LAK on r2SCAN geometries predicts that a Ga atom (bonded to 4 O; 2.92 Å from the defect) at an O vacancy holding one H (charge +1; as H on metal; the missing O was bonded to 1 In, 1 Ga and 1 Zn; nearest metals Zn at 1.9 Å, Ga at 2.0 Å, In at 2.2 Å, Ga at 2.6 Å and Ga at 2.9 Å) in InGaZnO4 (amorphous) (remark: such values missed their lab check; a learned potential made the glass) has a quadrupole coupling C_Q of ⁷¹Ga of -10.6 MHz.